Relaxed structures from a DFT study of Zn on Al's site at the Al core of the 90° Shockley partial in AlAs (F-43m)

They can include metastable forms and reference structures, such as a clean host or a free molecule. Learned potentials proposed many of the starting structures, and made any amorphous part.

The defect in the dipole's cell (Al287As288Zn, charge -1), relaxed in r2SCAN:
576
Lattice="19.6482 -19.728 0.0167 22.0094 19.728 -0.0284 0 0 16.0645" pbc="T T T"
Al 22.728 -16.019 0.019
As 22.629 -13.558 0.013
Al 17.998 -12.739 0.011
Al 24.914 -12.688 0.006
As 10.981 -10.286 0.018
As 17.975 -10.275 0.009
As 24.895 -10.242 0.006
Al 20.297 -9.452 0.009
As 20.338 -6.991 0.008
As 27.227 -6.988 0.01
Al 22.658 -6.156 0.006
Al 29.536 -6.196 0.025
Al 8.625 -6.12 0.016
As 22.78 -3.7 0.008
As 29.59 -3.75 0.03
As 8.553 -3.647 0.021
Al 3.823 -2.863 0.011
Al 18.208 -2.879 -0.001
Al 25.102 -2.854 -0.003
As 18.544 -0.432 -0.002
As 25.42 -0.409 0.005
Al 1.116 0.418 0.015
Al 20.875 0.417 -0.006
Zn 14.454 0.657 -0.002
As 28.185 2.836 0.008
As 35.471 2.833 0.005
As 7.626 2.891 -0.005
As 21.177 2.869 -0.002
Al 16.627 3.737 -0.01
Al 23.516 3.706 0
As 30.636 6.082 0.023
As 16.733 6.18 -0.002
As 23.628 6.17 0.001
Al 32.97 6.942 -0.009
Al 19.037 6.991 -0.004
Al 25.962 6.988 0.007
As 12.152 9.438 -0.013
As 19.061 9.444 -0.003
As 25.999 9.457 -0.001
Al 14.458 10.23 0.016
Al 21.363 10.279 -0.008
Al 28.33 10.279 0.005
As 14.432 12.669 0.049
As 21.325 12.739 -0.017
As 28.311 12.754 -0.008
Al 16.722 13.489 -0.013
Al 23.632 13.567 -0.016
Al 18.889 16.827 -0.025
As 3.464 -0.414 0.083
Al 8.03 0.435 0.064
Al 30.591 3.577 0.057
Al 31.903 -3.026 0.183
As 32.41 -0.618 0.653
As 34.724 -0.614 1.729
Al 11.092 0.658 1.827
As 12.253 -3.611 1.895
As 16.981 -16.845 2.008
Al 19.288 -16.016 2.019
As 19.172 -13.559 2.017
As 26.059 -13.513 2
Al 14.465 -12.776 2.017
Al 21.48 -12.734 2.019
As 14.469 -10.289 2.015
As 21.45 -10.276 2.015
As 28.333 -10.258 2.004
Al 16.807 -9.46 2.018
Al 30.651 -9.508 2.011
Al 9.82 -9.42 2.029
Al 23.755 -9.44 2.017
As 30.643 -7.083 2.015
As 16.853 -6.989 2.022
As 23.788 -6.987 2.014
As 9.835 -6.921 2.025
Al 19.192 -6.168 2.017
Al 26.098 -6.167 2.013
Al 12.186 -6.098 1.966
As 5.047 -3.664 2.027
As 19.32 -3.706 2.022
As 26.187 -3.713 2.009
Al 35.145 -3.035 1.989
Al 21.661 -2.866 2.014
Al 28.499 -2.913 2.021
Al 14.682 -2.848 1.984
As 28.762 -0.455 1.955
As 15.088 -0.426 2.027
As 21.956 -0.413 2.019
Al 17.43 0.394 2.009
Al 24.295 0.436 1.992
Al 39.361 0.432 1.976
As 4.228 2.875 2.008
As 17.722 2.852 1.994
As 24.663 2.884 2.014
As 10.923 3.041 1.976
Al 34.179 3.571 2.001
Al 20.041 3.691 2.003
Al 27.039 3.683 2.013
Al 6.481 3.773 1.981
Al 13.251 3.795 2.005
As 34.136 6.074 1.996
As 13.275 6.228 2.01
As 20.163 6.153 2.005
As 27.124 6.156 2.017
Al 29.477 6.944 2.032
Al 8.7 7.037 1.969
Al 15.595 6.981 2.008
Al 22.478 6.993 2.007
As 15.608 9.422 2.019
As 29.508 9.438 2.014
As 22.518 9.458 2.002
Al 17.906 10.247 2.007
Al 24.837 10.289 2.005
As 17.873 12.698 2.002
As 24.815 12.757 1.996
Al 20.161 13.543 1.994
Al 27.137 13.594 2.001
As 20.054 15.999 1.979
Al 22.336 16.846 1.981
As 22.028 19.302 1.993
Al 32.938 -6.304 2.1
Al 7.371 -2.791 2.06
Al 4.668 0.434 2.059
As 31.743 2.765 2.118
As 32.894 -3.877 2.218
As 7.075 -0.33 2.185
Al 31.022 0.388 2.396
Al 35.747 0.407 3.826
As 11.801 -0.441 3.857
As 38.139 -0.424 3.905
Al 27.69 0.408 3.939
As 20.444 -16.853 4.026
Al 22.739 -16.02 4.037
As 15.672 -13.572 4.02
As 22.626 -13.565 4.028
Al 17.998 -12.747 4.023
Al 24.919 -12.731 4.027
As 10.985 -10.284 4.032
As 17.978 -10.284 4.021
As 24.882 -10.283 4.023
Al 20.299 -9.458 4.023
Al 27.183 -9.477 4.017
Al 13.312 -9.421 4.018
As 20.343 -6.998 4.02
As 27.183 -7.044 4.021
As 13.337 -6.928 4.005
Al 29.501 -6.327 4.023
Al 22.66 -6.16 4.021
Al 15.696 -6.138 4.027
Al 8.677 -6.034 4.039
As 29.482 -3.914 4.011
As 36.292 -3.773 4.015
As 15.792 -3.668 4.034
As 22.783 -3.703 4.019
Al 3.803 -2.872 4.027
Al 18.176 -2.867 4.026
Al 25.103 -2.871 4.015
Al 11.166 -2.838 3.962
As 3.475 -0.417 4.024
As 25.376 -0.416 4.007
Al 1.148 0.424 4.005
Al 20.851 0.421 4.035
As 28.195 2.841 4.042
As 14.317 2.885 3.998
As 21.176 2.872 4.014
As 35.45 2.852 3.984
As 7.541 3.029 4.025
Al 16.63 3.69 4.01
Al 23.513 3.712 4.015
Al 37.788 3.691 3.978
Al 9.817 3.851 4.036
As 16.717 6.142 4.015
As 23.632 6.178 4.016
As 9.841 6.277 3.984
Al 32.98 6.948 4.01
Al 12.15 7.034 4.019
Al 19.024 6.97 4.014
Al 25.966 7.001 4.019
As 19.055 9.424 4.011
As 12.147 9.463 4.02
As 26.014 9.476 4.013
Al 14.468 10.207 4.035
Al 21.356 10.266 4.011
Al 28.347 10.31 4.014
As 21.322 12.726 4.002
As 28.354 12.801 4.006
Al 16.726 13.501 4.013
Al 23.626 13.557 4.002
As 23.512 16.016 3.991
Al 18.887 16.85 3.969
As 8.696 -3.511 4.052
As 18.495 -0.416 4.056
Al 14.099 0.433 4.06
Al 30.613 3.613 4.119
As 30.637 6.103 4.065
As 14.455 12.636 4.064
Al 31.704 -3.049 4.216
Al 8.029 0.636 4.311
As 31.177 -0.631 4.722
Al 10.327 0.63 5.481
As 28.899 -0.608 5.813
As 34.846 -0.483 5.859
Al 39.308 0.415 5.931
As 16.955 -16.857 6.019
Al 19.271 -16.031 6.032
As 19.162 -13.57 6.034
Al 14.507 -12.736 6.031
Al 21.472 -12.744 6.038
As 14.49 -10.262 6.022
As 21.443 -10.285 6.033
As 28.331 -10.252 6.032
Al 16.824 -9.451 6.029
Al 23.748 -9.45 6.03
Al 30.646 -9.486 6.049
Al 9.824 -9.417 6.041
As 16.87 -6.987 6.021
As 23.777 -6.998 6.031
As 9.838 -6.921 6.044
Al 19.206 -6.166 6.027
Al 26.088 -6.197 6.033
Al 12.187 -6.085 6.034
As 5.008 -3.705 6.031
As 19.34 -3.707 6.02
As 26.161 -3.749 6.031
As 12.247 -3.592 6.047
Al 28.477 -3.027 6.016
Al 21.681 -2.865 6.03
Al 35.132 -2.946 6.003
Al 7.315 -2.818 6.049
As 22.007 -0.415 6.022
Al 24.337 0.44 6.028
As 4.205 2.877 6.041
As 17.735 2.859 6.026
As 24.661 2.89 6.027
As 10.97 2.96 5.973
Al 20.054 3.693 6.026
Al 27.024 3.699 6.027
Al 34.269 3.683 6.03
Al 13.257 3.755 6.013
As 13.282 6.198 6.013
As 20.164 6.155 6.025
As 27.121 6.168 6.03
As 34.191 6.154 6.015
Al 8.697 7.04 6.008
Al 15.596 6.969 6.027
Al 22.48 6.989 6.026
Al 29.466 6.981 6.048
As 15.615 9.406 6.035
As 22.514 9.451 6.021
As 29.503 9.463 6.028
Al 17.911 10.239 6.019
Al 24.833 10.275 6.022
As 17.883 12.687 6.01
As 24.8 12.738 6.013
Al 20.163 13.554 6.005
Al 27.118 13.564 6.012
As 20.049 16.015 5.983
Al 22.334 16.857 5.994
As 22.022 19.316 5.975
As 26.052 -13.512 6.054
As 30.64 -7.054 6.054
Al 32.949 -6.303 6.079
As 32.918 -3.871 6.134
Al 14.664 -2.809 6.063
As 6.75 -0.414 6.131
Al 4.476 0.418 6.082
Al 17.366 0.413 6.08
As 31.938 2.828 6.127
Al 6.466 3.77 6.06
As 14.976 -0.356 6.188
Al 32.616 0.437 6.367
As 10.201 -0.412 7.739
Al 35.963 0.38 7.849
As 20.423 -16.857 8.049
As 15.676 -13.568 8.042
As 22.624 -13.559 8.05
Al 18 -12.745 8.045
Al 24.909 -12.688 8.047
As 17.98 -10.28 8.04
As 24.893 -10.241 8.043
Al 20.301 -9.453 8.043
Al 13.323 -9.441 8.036
Al 27.2 -9.427 8.038
As 13.37 -6.964 8.018
As 20.348 -6.99 8.039
As 27.228 -6.981 8.045
Al 15.722 -6.161 8.031
Al 22.669 -6.153 8.043
As 36.29 -3.798 7.993
As 15.857 -3.702 8.022
As 22.806 -3.691 8.039
Al 3.811 -2.865 8.049
Al 18.222 -2.876 8.036
Al 25.137 -2.855 8.046
Al 10.833 -2.798 7.957
As 18.594 -0.433 8.018
As 25.562 -0.41 7.968
As 38.281 -0.435 7.971
Al 20.92 0.419 8.032
Al 27.957 0.416 7.98
As 35.467 2.82 8.02
As 7.618 2.884 8.03
As 21.194 2.874 8.034
As 28.236 2.864 8.009
As 14.398 3.019 8.026
Al 23.528 3.708 8.042
Al 37.786 3.692 8.014
Al 9.865 3.791 7.984
Al 16.686 3.761 8.036
As 30.643 6.126 8.046
As 9.843 6.23 8
As 16.751 6.199 8.039
As 23.632 6.17 8.037
Al 12.149 7.008 8.022
Al 19.048 7.007 8.035
Al 25.966 6.981 8.045
Al 32.985 6.96 8.03
As 12.146 9.442 8.032
As 25.997 9.449 8.034
As 19.064 9.457 8.035
Al 14.463 10.203 8.041
Al 21.365 10.286 8.028
Al 28.325 10.271 8.042
As 21.323 12.745 8.02
As 28.298 12.74 8.028
Al 16.725 13.486 8.01
Al 23.629 13.568 8.02
As 23.513 16.027 8.009
Al 18.89 16.83 7.994
Al 22.716 -16.02 8.058
As 10.987 -10.273 8.052
Al 29.542 -6.194 8.061
Al 8.608 -6.137 8.055
As 8.517 -3.677 8.061
As 29.605 -3.737 8.058
As 3.443 -0.417 8.122
Al 1.099 0.415 8.057
Al 7.914 0.409 8.107
Al 30.633 3.641 8.091
As 14.447 12.632 8.059
Al 31.934 -3.025 8.194
Al 13.96 0.622 8.276
As 32.486 -0.619 8.583
Al 11.647 0.624 9.417
As 34.784 -0.625 9.727
As 12.262 -3.581 9.902
As 16.966 -16.854 10.047
As 26.057 -13.517 10.037
As 14.475 -10.29 10.049
As 28.327 -10.252 10.04
Al 16.813 -9.465 10.048
As 16.867 -6.996 10.045
Al 19.204 -6.168 10.048
Al 12.192 -6.072 9.992
As 19.351 -3.705 10.047
Al 35.143 -3.05 10.013
Al 21.697 -2.858 10.05
Al 14.709 -2.829 10.009
As 15.28 -0.432 10.043
As 22.073 -0.411 10.026
Al 17.554 0.406 10.047
Al 24.444 0.418 10.023
Al 39.311 0.418 10.021
As 4.219 2.871 10.043
As 10.962 2.948 9.973
As 17.766 2.867 10.038
As 24.698 2.877 10.039
Al 34.17 3.563 10.034
Al 20.072 3.705 10.045
Al 6.475 3.763 10.011
Al 13.228 3.814 10.008
As 27.141 6.141 10.046
As 34.144 6.071 10.026
As 13.29 6.245 10.04
As 20.175 6.165 10.041
Al 8.698 7.041 10.001
Al 15.603 6.995 10.047
Al 22.487 6.999 10.044
As 29.513 9.442 10.049
As 22.52 9.463 10.038
Al 17.906 10.262 10.042
Al 24.838 10.288 10.04
As 17.865 12.713 10.038
As 24.81 12.754 10.031
Al 20.153 13.554 10.028
Al 27.13 13.589 10.037
As 20.038 16.01 10.014
Al 22.322 16.851 10.017
As 21.999 19.306 10.032
Al 19.274 -16.022 10.058
As 19.168 -13.563 10.055
Al 14.468 -12.778 10.052
Al 21.476 -12.733 10.057
As 21.453 -10.274 10.051
Al 30.638 -9.486 10.051
Al 9.827 -9.414 10.067
Al 23.758 -9.431 10.054
As 30.63 -7.059 10.066
As 23.8 -6.976 10.051
As 9.843 -6.916 10.057
Al 32.948 -6.347 10.099
Al 26.111 -6.147 10.055
As 5.033 -3.673 10.062
As 26.227 -3.692 10.056
Al 28.551 -2.889 10.082
Al 7.355 -2.798 10.101
As 28.861 -0.437 10.053
Al 4.643 0.427 10.109
As 31.747 2.803 10.119
Al 27.073 3.662 10.06
Al 29.487 6.949 10.075
As 15.611 9.434 10.058
As 32.92 -3.951 10.184
As 7.025 -0.347 10.247
Al 31.154 0.393 10.338
As 11.812 -0.387 11.726
Al 35.623 0.339 11.915
Al 13.311 -9.418 12.048
As 13.339 -6.922 12.029
Al 15.704 -6.152 12.046
As 15.818 -3.691 12.041
Al 18.199 -2.869 12.046
Al 11.203 -2.763 11.969
As 38.092 -0.419 11.96
Al 1.136 0.421 12.049
Al 14.12 0.397 12.005
Al 20.947 0.418 12.045
As 35.413 2.81 12.023
As 14.322 2.87 11.99
As 21.204 2.875 12.049
As 7.56 3.011 12.042
Al 16.624 3.689 12.035
Al 23.541 3.706 12.049
Al 37.751 3.662 12.017
Al 9.844 3.824 11.98
As 16.72 6.146 12.049
As 23.646 6.174 12.046
As 9.848 6.26 11.998
Al 32.983 6.938 12.046
Al 12.147 7.047 12.034
Al 19.025 6.976 12.046
Al 25.98 6.996 12.048
As 19.053 9.432 12.044
As 12.145 9.475 12.048
As 26.021 9.472 12.043
Al 21.354 10.272 12.044
Al 28.354 10.312 12.049
As 21.316 12.732 12.035
As 28.363 12.804 12.038
Al 23.621 13.561 12.035
As 23.505 16.02 12.025
Al 18.868 16.867 12.009
As 20.443 -16.852 12.063
Al 22.739 -16.018 12.071
As 15.662 -13.592 12.055
As 22.631 -13.56 12.064
Al 17.987 -12.756 12.059
Al 24.925 -12.719 12.058
As 10.989 -10.289 12.066
As 17.976 -10.289 12.056
As 24.895 -10.266 12.058
Al 20.298 -9.456 12.058
Al 27.196 -9.441 12.052
As 20.351 -6.994 12.055
As 27.214 -7 12.061
Al 29.521 -6.21 12.074
Al 22.67 -6.148 12.059
Al 8.686 -6.02 12.066
As 29.559 -3.78 12.099
As 36.272 -3.759 12.064
As 22.814 -3.692 12.057
As 8.722 -3.499 12.072
Al 3.799 -2.872 12.062
Al 25.144 -2.849 12.076
As 32.276 -0.623 12.142
As 3.473 -0.416 12.085
As 18.62 -0.43 12.065
As 25.501 -0.407 12.066
As 28.214 2.833 12.088
As 30.645 6.094 12.099
Al 14.464 10.223 12.072
As 14.444 12.649 12.103
Al 16.712 13.519 12.05
Al 31.84 -2.962 12.159
Al 27.887 0.36 12.182
Al 30.616 3.595 12.157
Al 8.061 0.617 12.329
Al 10.406 0.672 13.401
Al 17.439 0.394 14.043
Al 39.289 0.407 13.966
As 10.967 2.992 13.968
Al 13.255 3.764 13.984
As 13.283 6.206 14.024
Al 8.708 7.037 14.018
As 22.517 9.451 14.049
Al 24.836 10.276 14.049
As 17.874 12.694 14.045
As 24.805 12.741 14.041
Al 20.155 13.558 14.04
Al 27.126 13.57 14.04
As 20.039 16.019 14.018
Al 22.326 16.859 14.03
As 22.011 19.317 14.017
As 16.947 -16.861 14.055
Al 19.264 -16.031 14.065
As 19.162 -13.569 14.068
As 26.063 -13.512 14.08
Al 14.488 -12.752 14.061
Al 21.473 -12.738 14.069
As 14.482 -10.273 14.052
As 21.449 -10.278 14.067
As 28.338 -10.251 14.058
Al 16.817 -9.456 14.061
Al 30.647 -9.468 14.073
Al 9.826 -9.417 14.072
Al 23.755 -9.434 14.061
As 16.865 -6.991 14.053
As 23.796 -6.979 14.066
As 30.642 -7.036 14.083
As 9.844 -6.917 14.07
Al 32.944 -6.26 14.122
Al 19.201 -6.168 14.059
Al 12.19 -6.073 14.056
Al 26.108 -6.148 14.069
As 5.022 -3.698 14.059
As 19.337 -3.709 14.053
As 26.231 -3.702 14.082
As 12.26 -3.577 14.06
Al 21.68 -2.865 14.057
Al 35.127 -2.908 14.068
Al 7.339 -2.824 14.064
Al 14.692 -2.843 14.067
Al 28.53 -2.801 14.092
As 34.867 -0.459 14.06
As 15.095 -0.427 14.053
As 22.015 -0.417 14.065
As 29.116 -0.449 14.118
Al 4.525 0.422 14.126
Al 24.347 0.426 14.053
As 4.224 2.879 14.069
As 17.724 2.853 14.053
As 24.672 2.882 14.063
Al 34.227 3.628 14.066
Al 20.046 3.689 14.051
Al 27.037 3.697 14.071
Al 6.486 3.771 14.068
As 34.177 6.116 14.052
As 20.166 6.152 14.053
As 27.125 6.168 14.064
Al 15.592 6.982 14.053
Al 22.482 6.987 14.052
Al 29.473 6.967 14.085
As 15.609 9.423 14.075
As 29.508 9.456 14.063
Al 17.907 10.247 14.052
As 32.908 -3.835 14.175
As 6.823 -0.413 14.189
As 31.895 2.758 14.166
Al 32.442 0.313 14.322
As 10.465 -0.342 15.798
Al 27.785 0.372 15.94
As 13.362 -6.967 16.045
As 36.288 -3.799 16.043
Al 10.889 -2.802 16.005
As 38.306 -0.437 16.035
Al 36.005 0.402 15.972
As 14.305 3.02 16.038
Al 37.786 3.703 16.047
Al 9.855 3.811 15.972
As 9.85 6.242 16.027
Al 12.16 7.004 16.039
As 23.523 16.027 16.036
As 20.435 -16.854 16.075
As 15.675 -13.561 16.073
Al 13.315 -9.447 16.063
Al 27.203 -9.433 16.064
Al 15.714 -6.164 16.065
As 15.845 -3.704 16.062
